First-principles data

Crystal	Case	Functional	Remark	Result
hydroxylated α-Al2O3(1-102), with 4.1 terminal OH and 4.1 bridging OH per nm²	C atom (bonded to 3 H and C; 1.6 Å above the adsorbate-free surface's top heavy atom) of intact adsorbed acetylacetone (enol), coverage 0.82 per nm²	PBEsol ΔSCF on r2SCAN+rVV10 geometries	at best metastable, as a reacted form is lower	core-level C 1s binding energy (from the vacuum level of the adsorbate-free surface, calibrated to one measured line) 290.06 eV
sinoite (disilicon dinitride oxide)	cobalt on the silicon site (CoSi), charge +1, spin 3, about C1 symmetry, nucleus: O with 1 Si at 1.63 Å and 1 Co at 1.74 Å, 1.74 Å from the atom with the most spin	r2SCAN on HSE06 geometries	-	quadrupole coupling eQVzz/h of ¹⁷O 2.35 MHz; net spin on the atom (in its Voronoi cell) 0.397 electrons